DFT results

crystal & symmetry & case & method & remark & result \\
\hline
Ga$_2$Al$_3$P$_3$As$_2$ & Imm2 & neutral native P interstitial (P$_{i}$), 30 atoms/cell & DFT (PBE) & doubtful: the moment doesn't fit the electron count, so bands are partly filled on this k-mesh & net spin moment of the cell 0.666 μB; largest spin moment on one atom 0.103 μB \\
Li$_2$GeO$_3$ & Cmc2$_1$ & N-for-O substitution (N$_{O}$) (4-fold site), sublattice concentration 1/18 & PW91 & - & net spin moment of the cell 1 μB; largest spin moment on one atom 0.747 μB \\
MnFe$_3$F$_8$ & Cmmm & neutral F monovacancy (V$_{F}$) (site 1 of 3), 24 atoms/cell & PBEsol+U & not the ground state & net spin moment of the cell 33 μB; largest spin moment on one atom 4.676 μB \\
GeSiN$_2$O & Cm & neutral Ge monovacancy (V$_{Ge}$), -2.25% biaxial epitaxial strain on (100) (ordered-phase indexing), 30-atom simulation cell & LAK & - & net spin moment of the cell 4 μB; largest spin moment on one atom 0.649 μB \\
HfZrN$_2$Cl$_2$ & - & In-for-Zr substitution (In$_{Zr}$) in a sheet, sublattice concentration 1/4 & DFT (PBEsol) & - & net spin moment of the cell 1 μB; largest spin moment on one atom 0.414 μB \\
TlAlF$_4$ & I4/mcm & neutral Tl monovacancy (V$_{Tl}$), 24 atoms/cell & DFT (PBEsol) & doubtful & net spin moment of the cell 0.334 μB; largest spin moment on one atom 0.100 μB \\
cubic perovskite CsCaF3 & Pm-3m & neutral Ca-on-Cs antisite, 35-atom cell & PBE+D3(BJ) & - & net spin moment of the cell 1 μB; largest spin moment on one atom 0.365 μB \\
CaSeO4 & I41/a & neutral Se vacancy, 24-atom cell & PBE+D4 & - & net spin moment of the cell 2 μB; largest spin moment on one atom 0.460 μB \\
delafossite CuInO2 & R-3m & Co substituting for Cu, 1 in 7 & DFT (r2SCAN) & - & net spin moment of the cell 2.074 μB; largest spin moment on one atom 2.061 μB \\
GaAl$_2$N$_3$ & P3m1 & C-for-N substitution (C$_{N}$) (site 2 of 6), 16.7% C doping & PBE+D3 & doubtful & net spin moment of the cell 0.211 μB; largest spin moment on one atom 0.063 μB \\
AlIn$_3$P$_4$ & P$\bar{4}$3m & neutral In-on-P antisite (In$_{P}$), 32 atoms/cell & PBE+D3(BJ) & doubtful: the moment doesn't fit the electron count, so bands are partly filled on this k-mesh & net spin moment of the cell 0.904 μB; largest spin moment on one atom 0.229 μB \\
NbVO$_5$ & Cc & Cl-for-O substitution (Cl$_{O}$) (site 5 of 5), sublattice concentration 1/20 & DFT (PBEsol) & - & net spin moment of the cell 1 μB \\
wurtzite GaN & P63mc & neutral Ga vacancy, 36-atom cell & DFT (PBEsol) & doubtful: the moment doesn't fit the electron count, so bands are partly filled on this k-mesh & net spin moment of the cell 1.404 μB; largest spin moment on one atom 0.456 μB \\
GeSi5N8 & I-4 & Sb substituting for Si (site 2 of 2), 1 in 10 & revPBE & - & net spin moment of the cell 1 μB; largest spin moment on one atom 0.364 μB \\
WN2 & Fd-3m & Ge substituting for N, 1 in 16 & DFT (PBEsol) & doubtful & net spin moment of the cell 0.210 μB; largest spin moment on one atom 0.038 μB \\
NaTlO$_2$ & R$\bar{3}$m & N-for-O substitution (N$_{O}$), sublattice concentration 1/14 & WC & - & net spin moment of the cell 1 μB; largest spin moment on one atom 0.625 μB \\
alpha-Si3N4 & P31c & Bi substituting for Si (site 2 of 2), 1 in 12 & DFT (PBE) & doubtful & net spin moment of the cell 0.500 μB; largest spin moment on one atom 0.078 μB \\
Cd$_3$ZnS$_4$ & P3m1 & Sb-for-Zn substitution (Sb$_{Zn}$), biaxially strained by -2.4% in the ordered crystal's own (0001) plane, 1 out of 4 & DFT (LDA) & doubtful & net spin moment of the cell 0.221 μB; largest spin moment on one atom 0.060 μB \\
Na2ZnBr4 & Pnma & neutral Br vacancy (site 1 of 3), 28-atom cell & PBEsol+D3 & - & net spin moment of the cell 1 μB; largest spin moment on one atom 0.566 μB \\
cubic AlF$_3$ & - & neutral F monovacancy (V$_{F}$), 32 atoms/cell & PBEsol+D3(BJ) & - & net spin moment of the cell 1 μB; largest spin moment on one atom 0.037 μB \\
In$_4$SiGe$_3$O$_{14}$ & R$\bar{3}$m & Al-for-Ge substitution (Al$_{Ge}$), sublattice concentration 1/6 & DFT (PBE) & - & net spin moment of the cell 1 μB; largest spin moment on one atom 0.084 μB \\
SrCu$_2$S$_2$ & I4/mmm & N-for-S substitution (N$_{S}$), sublattice concentration 1/10 & DFT (PBEsol) & doubtful & net spin moment of the cell 0.303 μB; largest spin moment on one atom 0.057 μB \\
Zn$_3$Al$_2$S$_6$ & R3 & Ga-for-Zn substitution (Ga$_{Zn}$), sublattice concentration 1/9 & r2SCAN+rVV10 & - & net spin moment of the cell 1 μB; largest spin moment on one atom 0.293 μB \\
BaCaF$_2$Cl$_2$ & P4mm & Se-for-F substitution (Se$_{F}$), sublattice concentration 1/8 & DFT (LDA) & - & net spin moment of the cell 1 μB; largest spin moment on one atom 0.444 μB \\
HfTiO$_4$ & P$\bar{4}$2$_1$m & Nb-for-Ti substitution (Nb$_{Ti}$), sublattice concentration 1/4 & DFT (LDA) & - & net spin moment of the cell 0.987 μB; largest spin moment on one atom 0.232 μB \\
Sr2TiMnO6 & Fm-3m & neutral Ti-on-Sr antisite, 40-atom cell & DFT (PBE) & not the ground state; doubtful: the moment doesn't fit the electron count, so bands are partly filled on this k-mesh & net spin moment of the cell 12.77 μB; largest spin moment on one atom 2.899 μB \\
Cs2FCl & R-3m & neutral Cs vacancy, under -1.2% of biaxial strain in the (0001) plane (on the ordered crystal's own axes), 28-atom cell & r2SCAN+D4 & - & net spin moment of the cell 1 μB; largest spin moment on one atom 0.134 μB \\
Ga$_6$P$_5$As & P3m1 & neutral P monovacancy (V$_{P}$) (site 2 of 5), 36 atoms/cell & DFT (PBEsol) & doubtful: the moment doesn't fit the electron count, so bands are partly filled on this k-mesh & net spin moment of the cell 0.843 μB; largest spin moment on one atom 0.084 μB \\
GeSi$_3$O$_8$ & Cmmm & Sb-for-Si substitution (Sb$_{Si}$) (site 1 of 2), sublattice concentration 1/6 & PBE+D3 & doubtful & net spin moment of the cell 0.352 μB; largest spin moment on one atom 0.153 μB \\
BN & F-43m & Zn substituting for B, 12.5% Zn & revPBE+D3(BJ) & doubtful & net spin moment of the cell 0.499 μB; largest spin moment on one atom 0.114 μB \\
In$_3$GaAlSb$_5$ & R3m & Hf-for-In substitution (Hf$_{In}$) (site 2 of 3), sublattice concentration 1/12 & DFT (PBEsol) & doubtful: the moment doesn't fit the electron count, so bands are partly filled on this k-mesh & net spin moment of the cell 0.738 μB; largest spin moment on one atom 0.230 μB \\
SnGe$_3$Si$_2$N$_8$ & Pm & C-for-N substitution (C$_{N}$) (site 1 of 8), 6.25% C doping & RPBE & - & net spin moment of the cell 1 μB; largest spin moment on one atom 0.245 μB \\